{"formula": "cubic AgCu₄La", "sg": "#216", "xc": "r²SCAN", "plasma frequency [eV]": 3.54, "rms Fermi velocity ⟨v_F²⟩^(1/2) [×10⁵ m/s]": 4.37, "figure of merit ρ0λ [×10⁻¹⁶ Ω m²]": 18.8}
{"formula": "cubic RhCoTi₂", "sg": "#225", "xc": "r²SCAN", "plasma frequency [eV]": 4.22, "rms Fermi velocity ⟨v_F²⟩^(1/2) [×10⁵ m/s]": 3.87, "figure of merit ρ0λ [×10⁻¹⁶ Ω m²]": 11.1, "degree of transport spin polarisation [%]": 37}
{"formula": "cubic Ga₁₆Pt₇Zr₆", "sg": "#225", "xc": "r²SCAN", "plasma frequency [eV]": 2.80, "rms Fermi velocity ⟨v_F²⟩^(1/2) [×10⁵ m/s]": 4.20, "figure of merit ρ0λ [×10⁻¹⁶ Ω m²]": 30.2}
{"formula": "monoclinic GaAu₈K₄", "sg": "#12", "xc": "r²SCAN", "plasma frequency [eV]": 2.80, "rms Fermi velocity ⟨v_F²⟩^(1/2) [×10⁵ m/s]": 5.76, "figure of merit ρ0λ [×10⁻¹⁶ Ω m²]": 39.1, "lowest plasma frequency ωp [eV]": 1.76, "maximum plasma frequency [eV]": 4.07, "figure of merit ρλ along the optimal transport axis [×10⁻¹⁶ Ω m²]": 21.2}